We ran DFT-r2SCAN on Al substituting for Zn in Rb2MgZnF6 (space group P4/mmm) (1 in 4) and found that its lattice parameter a is 5.805 Å, its unit cell dimension c is 4.107 Å, its average bond length at the dopant site (6 nearest neighbors) is 1.844 Å and its change in average atomic volume is 1.816 %.